Calculated properties

Calculations on Si nitride Si-N bond cleavage by F⁻ (Si(NH₂)₃-NHSi(NH₂)₃ cluster, water as solvent) (3 further explicit waters, etchant at 1 mol/L, associative path) with PBE0-D3(BJ)/SMD//B3LYP-D4 (remark: this method missed its lab check) yield a ΔG of the reactant complex vs. separated reactants (25 °C) of 20.8 kJ mol⁻¹, a ΔG‡(TS1) vs. separated reactants (Si–F formation, 25 °C) of 68.0 kJ mol⁻¹, a relative Gibbs energy of intermediate 1 (adduct, 25 °C, separated reactants = 0) of 46.7 kJ mol⁻¹, a relative free energy of the second transition structure (H transfer) at 25 °C, with the sum of the isolated reactants set to zero of 67.8 kJ mol⁻¹, a Gibbs energy ΔG of the 2nd intermediate (addition complex) relative to the infinitely separated reactants at 25 °C of 61.5 kJ mol⁻¹ and a G(TS3, Si-N breaking) − ΣG(isolated reactants) at 25 °C of 71.7 kJ mol⁻¹.

With HSE06 hybrid DFT, we obtain for Wᵢ migration in silicon-I (path: the lowest for long-range travel, charge 0) (remark: a change of spin could lower the barrier; the same calculation in r2SCAN missed its lab check) a lowest eigenvalue of the saddle-point elastic dipole tensor relative to the orientation-averaged ground state (positive for lattice expansion) of 5.7 eV, a middle principal value of the elastic dipole difference between the transition state and the orientational average of the ground state, positive for expansion of 10.6 eV and a highest principal value of the activation elastic dipole tensor (saddle point minus orientation-averaged ground state, positive for expansion) of 13.2 eV.

Calculations on the removal of one surface atom as H2O(g) on rearranged OH-terminated amorphous Al₂O₃ after adsorption of 7.2 HF/nm² (1.11 nm² cell) with RPBE//r2SCAN+rVV10 (remark: not checked against measurements; a rebuilt layer, which a real surface needn't reach; an upper bound; one patch of a glass that a learned potential made) yield a lowest-energy removal cost among the sites examined, any ligands taken off the surface of 0.35 eV.

Calculations on substitutional Ta on the Li site at the 180° (11-20) domain wall of LiNbO₃ (R3c) (the Y wall, charge +4, defect at (0.25, 0.25, 0.25) of the non-polar parent's rhombohedral cell, one defect per 82 Å² of wall) with PBEsol on r2SCAN+rVV10 geometries (remark: not checked against measurements; uncorrected for its images' field, which can attract the wall) yield an energy difference between the two domains (absolute value) of 0.001 eV.

Calculations on the Zr–Tl pair (neutral atoms, isolated) (lowest electronic state found, the interaction energy over the bare nuclei's repulsion) with scalar-relativistic r2SCAN (remark: not checked against measurements; r2SCAN's free Zr atom has a configuration that isn't the lowest in CCSD(T); lacks spin-orbit coupling, which matters here) yield a Coulomb screening factor for atoms 1.8 Å apart of 0.000439, a Coulomb screening factor for atoms 2 Å apart of 0.000197, a Coulomb screening factor for atoms 2.2 Å apart of 4.97e-05, a Coulomb screening factor for atoms 2.4 Å apart of -3.52e-05 and a Coulomb screening factor for atoms 2.6 Å apart of -7.82e-05.

With LAK + Boltzmann transport with a constant mean free path, we obtain for tetragonal ZrCo₂Si₂ (space group I4/mmm) (r2SCAN structure) (remark: the same calculation in r2SCAN missed its lab check) a n_H(295 K) from the magnitude of the mean Hall coefficient of 25.1 ×10²² cm⁻³ and a μ_H/λ at 295 K (mean free path λ in nm) of 0.187 cm² V⁻¹ s⁻¹.

With HSE06 on r2SCAN geometries, we obtain for an O atom (bonded to 2 In, 1 Ga and 1 Zn; 3.04 Å from the defect) at interstitial H (charge +1; as a hydroxyl; nearest metals Ga at 2.4 Å, Zn at 2.7 Å, Zn at 2.8 Å, Zn at 2.9 Å and Ga at 3.0 Å) in In-Ga-Zn oxide (amorphous, 3:1:1 metal atomic ratio) (remark: such values missed their lab check; a learned potential made the glass; the sign means little, as η is near 1) a ¹⁷O quadrupolar coupling constant C_Q of 2.21 MHz.

With ωB97M-V//ωB97X-D3(BJ), we obtain for the reaction IrH(PF₃)₄⁺(g) → IrH(PF₃)₃(g) + PF₃⁺(g) (remark: not checked against measurements) a ΔE_diss(0 K) of 5.00 eV.

With LAK on r2SCAN geometries, we obtain for an In atom (bonded to 5 O; 3.79 Å from the defect) at interstitial H (charge +1; as a hydroxyl; nearest metals In at 2.5 Å, In at 2.6 Å, Zn at 2.7 Å, In at 2.8 Å and Zn at 2.8 Å) in In-Ga-Zn oxide (amorphous, 1:1:2 metal atomic ratio) (remark: such values missed their lab check, which had only other elements; a learned potential made the glass) a quadrupole coupling constant C_Q of ¹¹⁵In of 98 MHz.

Calculations on the reaction Mo(CO)₃(NH₃)(g) → Mo(CO)₂(NH₃)(g) + CO(g) with PBE0-D3(BJ)//ωB97X-D3(BJ) (remark: not checked against measurements; a ground state's spin is unsure) yield a bond dissociation energy at 0 K of 2.76 eV.

With HSE06-D3(BJ)//r2SCAN+rVV10, we obtain for the reaction SiH3Cl(g) → SiH3* + Cl* (dissociative adsorption; the two halves go to facing atoms of two dimer rows) at whichever two nearby dimer atoms give the lowest path (bare Ge and bare Ge) on adsorbate-free Ge(001)-(2×1) (2.56 nm² cell) (remark: not checked against measurements) a pre-reaction adsorption energy, negative when bound of -0.57 eV, a reaction energy with the separated reactants as the zero of energy, to the product of -1.24 eV and an E(product, best site found) − E(separated reactants) of -1.60 eV.

Calculations on the surface step MoHO₂Cl* + H* → MoO₂Cl* + H₂* on the (110) face of molybdenum with harmonic transition-state theory on rev-vdW-DF2 (remark: this method missed its lab check on barriers) yield a log10 of the forward rate constant in site⁻¹ s⁻¹ at 200 °C and unit coverages of 0.7, a log10 of the forward rate constant in site⁻¹ s⁻¹ at 300 °C and unit coverages of 2.9, a log10 of the forward rate constant in site⁻¹ s⁻¹ at 400 °C and unit coverages of 4.5 and a log10 k_b (s⁻¹ per site, unit coverages) at 300 °C of 9.5.